aqueous species AsO$_3$(C$_2$H$_4$NO$_2$)²⁻, distorted tetrahedral, singlet, ligand bound by 1 amine N; ligand, in any protonation state: glycinate by B3LYP-D4/C-PCM with no outer waters => As–N(amine) distance 2.026 angstrom, As–oxo bond length 1.673 angstrom